Simulation summary

crystal & symmetry & system & functional & remark & result \\
\hline
WSi2 & I4/mmm, No. 139 & dissolved Sc, chemical potentials bounded by the elemental phases or spontaneous vacancy formation, competing compounds not considered & PBEsol on r²SCAN geometries & the same calculation in r2SCAN missed its lab check; may not be converged with the cell's size; this route is in doubt & W-rich equilibrium activation enthalpy of diffusion via V_W, with its most stable site as the zero of energy 9.80 eV; activation energy for W-vacancy-mediated diffusion at equilibrium under Si-rich conditions, referenced to the most stable site 8.42 eV \\
amorphous indium gallium oxide with an atomic In:Ga ratio of 1:5 & - & Ga atom (with a share of the trapped electrons; neighbours O at 1.89, 1.94 and 1.95 Å; nearest metal In at 2.62 Å; 2.57 Å from the defect) at interstitial H (charge -1; as a hydroxyl; nearest metals In at 2.5 Å, Ga at 2.6 Å, Ga at 2.6 Å, In at 3.0 Å and Ga at 3.2 Å) & LAK ΔSCF on r²SCAN geometries & not checked against measurements; a learned potential made the glass; metals trap two of the electrons, and in HSE06 such forms are almost never as stable as charge +1; without the cell's charged background, about 0.2 eV higher per unit of positive charge & ΔBE(Ga 2p) relative to the Ga mean in the defect-free film -0.43 eV \\
reaction Al(N(CH3)2)(EtCp)* → Al(N(CH3)2)* + (EtCp)* on Al-terminated Ni2Al3(10-11) & - & - & r²SCAN+rVV10//rev-vdW-DF2 & this method puts whole depositions too far uphill & reaction energy with each species adsorbed separately -0.26 eV \\
surface reaction H2O(ad) → OH(ad) + H(ad) on ethylbenzene-modified Mo(110) (1.7 molecules nm⁻²) & - & 1.75 nm² cell, PhEt: ethylbenzene & RPBE//rev-vdW-DF2 & the search may have missed a lower arrangement of the layer; any barrier to entering the layer is left out & apparent activation energy relative to the gas-phase reactant 0.64 eV \\